Simulation summary

crystal; system; method; remark; result
O-terminated TiN(111) with 1 ML O on the sites of the next N layer and H on 1/3 of the O atoms; trimethylaluminium adsorbed, slab cell with a surface area of 0.93 nm²; r2SCAN+rVV10; -; "shortest adsorbate–surface Al–O distance (Al of the adsorbate, O of the surface) 1.91 Å; Bader net charge of the adsorbate 0.10 e"
non-crystalline SiO2 with 4.1 surface OH groups per square nanometer; "AlCl3 adsorbed on a full inhibitor layer of (dimethylamino)trimethylsilane (bound by SiMe3(NMe2) + H* → SiC3H9* + C2H7N; 2.8 per nm²), less one molecule per cell,, slab cell with a surface area of 1.45 nm²"; r2SCAN+rVV10; "one patch of a glass that a learned potential made; the slab has a lower form"; "shortest adsorbate–surface Al–O distance (Al of the adsorbate, O of the surface) 1.88 Å; height of the precursor Al atom above the topmost heavy atom of the undisturbed layer -0.4 Å; Bader net charge of the adsorbate 0.00 e"
amorphous Al2O3 with 7.2 OH per nm²; "trimethylaluminium adsorbed on a full inhibitor layer of (dimethylamino)trimethylsilane (bound by SiMe3(NMe2) + H* → SiC3H9* + C2H7N; 2.7 per nm²), less one molecule per cell,, 1.11 nm² cell"; r2SCAN+rVV10; "one patch of a glass that a learned potential made; the slab has a lower form"; "shortest adsorbate–surface Al–O distance (Al of the adsorbate, O of the surface) 1.90 Å; height of the precursor Al atom above the topmost heavy atom of the undisturbed layer -1.7 Å; Bader net charge of the adsorbate 0.03 e"